Formula & Space group & Case & Method & Remark & Isotropic ²⁹Si hyperfine parameter A_iso [MHz] & ²⁹Si dipolar hyperfine coupling T (A∥ = a_iso + 2T) [MHz] \\
\hline
4H-silicon carbide & No. 186 & F-Be pair (FC–BeSi), 4H polytype, charge 0, spin 1/2, on the hexagonal site of Si and the quasi-cubic site of C, about C1 symmetry, nucleus: Si with 3 C at 1.85 to 1.86 Å, with the most spin & PBEsol on HSE06 geometries & this charge is never the stable one; the isotropic part lacks core polarization & -230 & -51.7 \\